an isolated pair of neutral Be and Ti atoms, lowest electronic state found, head-on collision, by centre-of-mass energy; scalar-relativistic ωB97M-V (remark: not checked against measurements); closest-approach distance at 1000 eV: 0.2835 Å; closest-approach distance at 3000 eV: 0.1628 Å
isolated Kr⁰–Mo⁰ atom pair, spin-polarized (unrestricted), lowest state found; scalar-relativistic MP2 (remark: unlike r2SCAN's); net number of unpaired spins at a separation of 1.3 Å: 0.00
HfO4Zr (Pc), titanium-on-hafnium substitution (Ti_Hf), polar orthorhombic phase, Hf and Zr in alternate (001) planes, charge +1, spin 1/2, about C1 symmetry, nucleus: Zr with 7 O at 2.03 to 2.29 Å, 2.29 Å from the atom with the most spin; PBEsol on HSE06 geometries (remark: not checked against measurements; a lower, rearranged state exists); C_Q(⁹¹Zr): -35.3 MHz
single Mo adatom on Co(0001) with Ga in a quarter of its top layer; RPBE (remark: the added element's arrangement is assumed); nearest-neighbour distance to Co at the saddle point for the most facile hop: 2.11 Å; adatom height at the transition state of the easiest hop, relative to the clean surface's outermost atom: 1.34 Å; net atomic charge from Bader analysis at the saddle of the easiest hop: 0.32 e; abs(m_s) of the adatom from Hirshfeld partitioning, saddle point of the lowest-barrier hop: 1.92 Bohr magnetons
surface reaction CH2C(O)O_ads → CH2_ads + CO2_ads over Cu(111); rev-vdW-DF2 (remark: not checked against measurements); Δ_rE for separately adsorbed species: 0.57 eV
Gd-doped m-HfO2 (P21/c), 6.25 cat% Gd, with 1.56% compensating O vacancies, lattice-matched to the polar phase's (111) plane under 0% biaxial strain, own minimum-energy orientation, cation disorder from a single Hf30Gd2O63 SQS; r2SCAN+rVV10 (remark: the monoclinic phase is strongly distorted); mean Gd charge state from Bader partitioning, positive for electron loss: 2.22 e; mean Hf charge state from Bader partitioning, positive for electron loss: 2.73 e; mean O charge state from Bader partitioning, positive for electron loss: -1.37 e
Si(100)-(2×1):H with one H bonded to each Si of every dimer, band of the bend of SiH bonded to Ru and three Si (the lower in wavenumber of 2 such; one mode per cell) at the reacting site after the step Si-H* + RuCp2 → Si-Ru(C5H5)* + CpH, cell covering 1.2 square nanometres; r2SCAN+rVV10 (remark: not checked against measurements; this method's intensities are noisy on Si and Ge, and weak ones by twofold or more; the product may have lower forms); integrated IR absorption intensity per cell, polarised along the surface normal: 0.9 km/mol
surface reaction CH2CHCH2* + O* ⟶ CH2CCH2* + OH* on the Ir(211) slab; rev-vdW-DF2 (remark: a much lower path may exist); C–H distance in the transition state, breaking bond: 1.35 Å; H-O separation at the saddle point for the nascent bond: 1.27 Å; imaginary frequency of the transition state (magnitude, rigid slab): 1451 1/cm; Q_ads^TS (Bader, net): -0.79 e; ZPE difference between transition state and initial state: -0.16 eV
SeZn (F-43m), shifted (110) APB, rigidly shifted along the boundary plane from the ideal structure, periodicity 30 Å; HSE06 on r2SCAN geometries (remark: not checked against measurements); calculated band gap of the perfect crystal: 2.420 eV
reaction Ru(acac)2(CO)2* → Ru(acac)2(CO)* + CO* on Ru(0001) precovered with 1.3 acac per nm², 1.59 nm² cell, acac: acetylacetonate; harmonic transition-state theory on rev-vdW-DF2 (remark: this method missed its lab check on clean surfaces' barriers; any barrier to entering the layer is left out; may be too fast, as any rise to the separated fragments isn't counted); log10(s_r) at 300 °C, with s_r the reactive sticking coefficient without blocking by the layer: 0.0
Ge(100)-(2×1), with one OH and one H on each dimer, and every OH on the same side of the row, band of the Ge-H stretch of GeH bonded to three Ge (3 modes per cell) at the reacting site after the step O-H* + HfCl4 → O-HfCl3* + HCl, 1.3 nm² cell; PBEsol (remark: not checked against measurements; the product may have lower forms); integrated IR absorption intensity per cell, polarised along the surface normal: 21 km/mol
an isolated pair of neutral Li and Sc atoms, lowest electronic state found, spin-unrestricted; scalar-relativistic r2SCAN; ⟨S^2⟩ at 0.3 Å separation: 2.00; ⟨S^2⟩ at 0.35 Å separation: 2.00; ⟨S^2⟩ at 0.4 Å separation: 2.00; ⟨S^2⟩ at 0.45 Å separation: 2.01; ⟨S^2⟩ at 0.5 Å separation: 2.01; ⟨S^2⟩ at 0.6 Å separation: 2.01
amorphous ternary oxide containing indium and gallium in a mole ratio of 1 to 2, Ga atom (bonded to 4 O at 1.81 to 1.86 Å), no defects, quench #2; r2SCAN with semicore states (remark: such values missed their lab check; a learned potential made the glass); ⁷¹Ga NMR quadrupolar coupling parameter C_Q: 12.0 MHz
amorphous ternary oxide containing gallium and zinc in a mole ratio of 2 to 1, O atom (neighbours Ga at 1.81 Å (which has 4 O), Ga at 1.90 Å (4 O), Ga at 2.14 Å (5 O); 2.38 Å from the defect) at an O vacancy (charge +1; the missing O was bonded to 2 Ga and 1 Zn; nearest metals Zn at 1.6 Å, Ga at 1.7 Å, Ga at 3.1 Å, Ga at 3.3 Å and Ga at 3.3 Å); r2SCAN (remark: not checked against measurements; a learned potential made the glass; this form is never the stable one in HSE06); ¹⁷O a_iso: -48.8 MHz; smallest-magnitude ¹⁷O A-tensor principal component: -35.6 MHz; intermediate-magnitude principal value of the ¹⁷O hyperfine tensor: -35.7 MHz; oxygen-17 principal hyperfine parameter A of largest magnitude: -75.0 MHz
polar orthorhombic (Pca21) ZrO2 with Zn on 6.25% of the cation sites and compensating vacancies on 3.12% of the O sites, stress-free, one quasi-random Zr30Zn2O62 cell, uniform polarization reversal with the polar and spacer layers swapping roles; PBEsol (remark: the same calculation in r2SCAN+rVV10 missed its lab check; real films switch at far lower fields); intrinsic switching field from the maximum slope of the energy path, forward: 6.5 MV/cm; intrinsic coercive field from the maximum slope of the switching path, backward: 2.2 MV/cm
bixbyite In2O3 (Ia-3), indium vacancy defect (v_In), 6-fold O-coordinated In site, mean distance 2.19 Å, total magnetic moment 2 μB for q = +1 and 1 μB for q = 0; HISS + one-dimensional multiphonon theory with HSE06 coupling (remark: the same atoms are lower as another defect; the host also self-traps holes; from an extrapolated curve; such values missed their lab check badly, and real capture can be far faster); hole trapping cross-section at room temperature, direct multiphonon mechanism, trap charge 0 before capture: 3e-15 cm²
a-SiCN:H with 39 at.% H (modeled as Si36N22C28H54), reaction Si-N + CH3OH → Si-OCH3 + H-N of one molecule with one Si-N bond, one 1.79 Å bond screened for low product energy, nearest neighbours 4 N for the attacked Si and 3 Si for the leaving N, whose remaining bonds lie 112° and 127° from this one; PBE0-D3(BJ) on r2SCAN+rVV10 geometries (remark: barely checked against measurements; the glass is a bond-switching model; probably about 0.2 eV too low, to judge by coupled cluster on molecules); relative TS energy ΔE_TS (w.r.t. the gas-phase reactant and guest-free glass): 3.30 eV; E_act with respect to the molecule's most favorable state next to the bond: 3.80 eV
hydroxylated MgO(111) surface (13.1 bridging OH per nm²) after adsorption of 2.2 HF per nm², removal of one surface atom as MgF2(g), simulation cell with a 0.92 nm² cross-section parallel to the surface; HSE06//r2SCAN+rVV10 (remark: not checked against measurements; a rebuilt layer, which a real surface needn't reach; an upper bound); removal energy at the easiest site found, with any ligands taken from the surface: 6.38 eV
a-InGaZnO4 (low density, 5.53 g/cc), In atom (bonded to 5 O; 3.40 Å from the defect) at interstitial H (charge -1; as H on metal; nearest metals Zn at 1.6 Å, Zn at 2.0 Å, Zn at 2.6 Å, Ga at 3.1 Å and Ga at 3.2 Å); r2SCAN (remark: not checked against measurements; a learned potential made the glass; usually not the lowest form at this charge; without the cell's charged background, about 0.2 eV higher per unit of positive charge; with the core hole its sign may differ); initial-state In 1s core-level binding energy shift relative to the In average in the defect-free film: -0.21 eV; In 1s binding energy shift without final-state effects, relative to the same atom in the absence of the defect: -0.26 eV
HI/α-cristobalite SiO2(101), single-silanol density 4.9 nm⁻², molecular adsorption, coverage 0.61 nm⁻²; HSE06-D3//r2SCAN+rVV10 (remark: the same calculation in r2SCAN+rVV10 missed its lab check); adsorbate binding energy E_b (more negative = stronger binding): -0.42 eV
the gas-phase reaction InCl3(CO) → InCl3 + CO; a collision-limit estimate on PBE0-D3(BJ) (remark: not checked against measurements); log10 of an upper bound on the high-pressure rate constant in s⁻¹ at 200 °C: 12.8
the gas-phase reaction [LaBr3]2 → 2 LaBr3; ωB97M(2)//PBE0-D3(BJ) (remark: not checked against measurements); dissociation enthalpy ΔH at 298 K: 205.0 kJ mol⁻¹
bare Si(001)-2×1 surface with one Ge atom buried just below the reaction site, reaction SiH3CH3(g) → SiH2CH3* + H* (dissociative adsorption) at the two atoms of one dimer (bare Si and bare Si), cell cross-section 2.36 nm² parallel to the surface; r2SCAN+rVV10 (remark: this method missed its lab check on barriers); activation barrier from the adsorbed state: 0.33 eV; E_TS − E(separated reactants): -0.29 eV; activation energy of the reverse reaction: 2.07 eV; overall reaction barrier, maximum energy rise from any state to a subsequent state: 0.33 eV
C54-Si2Ti, gallium-on-titanium substitution (Ga_Ti); r2SCAN (remark: not checked against measurements); Ω_rel: 3.1 Å^3; rate of change of formation energy with (001) in-plane biaxial tensile strain: -10 meV/%; formation energy change per unit tensile strain under [100] uniaxial stress: 25 meV/%
Al2BaGe2 (I4/mmm), r2SCAN-optimized geometry; r2SCAN with spin–orbit coupling + Boltzmann transport with a constant mean free path (remark: not checked against measurements); [ρ(B) − ρ(0)]/ρ(0) (orbital, B ⊥ J, mean of three axes, Bλ = 100 T nm): 2.8 %; [ρ(B) − ρ(0)]/ρ(0) (orbital, B ⊥ J, mean of three axes, Bλ = 1000 T nm): 91 %; relative resistivity change from orbital motion in a longitudinal magnetic field, averaged over three axes at Bℓ = 100 T nm: 0.46 %; relative resistivity change from orbital motion in a longitudinal magnetic field, averaged over three axes at Bℓ = 1000 T nm: 9.6 %
In-Ga-Zn oxide (amorphous, 1:3:2 metal atomic ratio), Ga atom (bonded to 5 O; to 4 O without the defect; 3.57 Å from the defect) at an O vacancy holding one H (charge -1; as H on metal; the missing O was bonded to 1 In, 1 Ga and 2 Zn; nearest metals Ga at 1.5 Å, Zn at 1.9 Å, Zn at 2.6 Å, In at 2.7 Å and Ga at 3.6 Å); LAK on r2SCAN geometries (remark: such values missed their lab check; a learned potential made the glass; it may ionize in a larger cell; metals trap two of the electrons, and in HSE06 such forms are almost never as stable as charge +1); ⁷¹Ga NMR quadrupolar coupling parameter C_Q: 12.4 MHz
formation of the GaH(OH)⁺/H⁻ ion pair in electron collisions with free GaH2(OH) molecules; B2GP-PLYP-D3(BJ)//ωB97X-D3(BJ) (remark: not checked against measurements); 0 K thermochemical threshold energy: 10.00 eV
F⁻-induced Si–Ge bond scission in the SiGe model cluster Si(OH)3-GeH3 in water, associative attack at 1 molar etchant, with 3 more water molecules included explicitly; PBE0-D3(BJ)/SMD//B3LYP-D4 (remark: this method missed its lab check; ωB97M-V's barriers for Ge and SiGe are far above those from measured etch rates); largest free energy barrier at 25 °C measured from the reactants or any preceding minimum: 41.1 kJ mol⁻¹; log10 of the pseudo-first-order Eyring rate constant per bond in s⁻¹ at 25 °C and 1 mol/L etchant: 5.6
rutile-phase TiO2 containing 1 Zn and 2 Ta in place of Ti atoms per 8 formula units, energetically preferred among the configurations studied, mechanically free, space group No. 44 (Imm2); r2SCAN+rVV10 (remark: not checked against measurements); fractional contribution of oxygen to the valence band edge: 0.99; proportion of the conduction band edge derived from titanium states: 0.88; proportion of the conduction band edge derived from oxygen states: 0.06; proportion of the conduction band edge derived from tantalum states: 0.05
bare WC(0001), ending in W, reaction SiMe3(NMe2) → C5H14NSi* + H* (by C-H scission; SiMe3(NMe2) = (dimethylamino)trimethylsilane), 0.88 nm² cell; r2SCAN+rVV10; d_TS(C–H) of the bond cleaved in the reaction: 1.44 Å; minimum possible magnitude of the transition state's imaginary frequency: 1022 1/cm; zero-point energy difference between the transition state and the separated reactants: -0.12 eV
dissociative electron attachment to gas-phase Ta(NH2)3 producing Ta(NH2)2⁻ and NH2; ωB97M-V//ωB97X-D3(BJ) (remark: not checked against measurements); 0 K thermochemical threshold energy: 4.04 eV
wurtzite-type GaN with zinc substituted on 25% and titanium on 25% of the cation sites, zero stress, one Ga24Zn12Ti12N48 special quasirandom structure (SQS); r2SCAN (remark: not checked against measurements); longitudinal sound velocity v_33^D: 7.38 km/s